{"compound": "Ba5 Pb1 S6", "space_group": "C2/m, No. 12", "method": "r2SCAN+rVV10", "calculated min. direct gap [eV]": 2.73, "calculated band gap including spin-orbit coupling [eV]": 2.54}
{"compound": "Ce1 In1 Se2", "space_group": "R-3m, No. 166", "method": "r2SCAN+rVV10", "calculated min. direct gap [eV]": 0.92}